PBEsol ΔSCF on r2SCAN+rVV10 geometries predicts that the uncovered, distorted (100) face of TaN in its cubic phase (remark: its lab check passed, but had no case like this; the thin slab distorts; the surface is metastable, as it has a lower form; its calibration, in a metal, may not carry over) has a core-level Ta 4f7/2 binding energy (interior line, in the bulk, from the Fermi level, calibrated to one measured line) of 23.89 eV.